1. MnTiP2O8 (space group P2_1/m, No. 11): r2SCAN+U energy above the convex hull 29 meV/atom, density ρ 3.33 g/cc
2. C16H8O3 (space group P-1): r2SCAN+rVV10 atomic volume 10.2 A^3/atom
3. BiCaRb (space group P4/nmm, No. 129): HSE06 theoretical band gap 1.49 eV
4. CoTa2Si2 (space group C2/m, No. 12): r2SCAN atomic volume 13.9 A^3/atom
5. AgRb2F6 (space group I4/mmm, No. 139): r2SCAN atomic volume 17.6 A^3/atom
6. LiHP2O6 (space group C2/c, No. 15): HSE06 theoretical minimum direct band gap 7.81 eV, theoretical fundamental gap including spin–orbit effects 7.76 eV
7. C24H28B2N4Ni (space group P-1, No. 2): r2SCAN+SOC SOC-induced valence-band spin splitting 0.00 meV, valence-band linear Rashba/Dresselhaus spin-splitting coefficient 0.00 eV Å, spin-splitting energy ΔE (CB) 0.00 meV, spin-splitting coefficient αCB 0.00 eV Å
8. RhBa (space group Pnma, No. 62): r2SCAN imaginary part of the interband dielectric function at 0.5 eV 50, imaginary part of the interband dielectric function at 0.75 eV 23, imaginary part of the interband dielectric function at 1 eV 11, imaginary part of the interband dielectric function at 1.25 eV 14, imaginary part of the interband dielectric function at 1.5 eV 19, imaginary part of the interband dielectric function at 2 eV 19